{"formula": "orthorhombic W2IrRh", "sg": "Pmm2", "xc": "r2SCAN+SOC", "calculated E_gap [eV]": 0.00}
{"formula": "tetragonal K3AuI2", "sg": "I4/mmm", "xc": "DFT (r2SCAN)", "volumetric mass density [g/cm3]": 3.708, "average nearest-neighbor distance [angstrom]": 3.435, "cell parameter a [angstrom]": 4.936, "lattice parameter c [angstrom]": 20.88, "average distance from the K site to its 6 nearest neighbors [angstrom]": 3.487}
{"formula": "tetragonal ordered Cd0.25Hg0.75Te", "sg": "I-42m", "case": "[001], [110] shear strain component = +4.5%", "xc": "Stillinger-Weber (force field)", "elastic strain energy [meV/atom]": 4.039, "tangential stress [GPa]": 0.857}
{"formula": "tetragonal Ta2RhNiCu2Al2", "sg": "P-4m2", "xc": "DFT (LDA)", "electronic density of states near the Fermi level (within about 0.2 eV) [states/eV per atom]": 0.350}